Computed values

SevenNet-0+D3(BJ) (machine-learned potential) run on Bi3SbS4Br4 in P1, no. 1, -1.2% biaxial strain in the (100) plane finished: min. optical phonon freq. at Γ (imag. as negative) = 32.64 cm^-1
DFT-PBEsol run on HfTiAu2 in P4mm, -1.5% biaxial strain in the (001) plane finished: min. optical phonon freq. at Γ (imag. as negative) = 103.6 cm^-1